First-principles data

crystal & method & Sn-Br bond length to the leaving ligand in the reactant [Å] & total Wiberg-Mayer bond order to the leaving ligand & reciprocal of the compliance constant of the bond that breaks [N/m] & QTAIM charge of the leaving ligand in the reactant [e] & vertical electronic dissociation energy (unrelaxed fragments) [kJ mol⁻¹] \\
\hline
gas-phase reaction SnBr4 → SnBr3 + Br & PBE0-D3(BJ) & 2.445 & 0.88 & 203 & -0.44 & 302 \\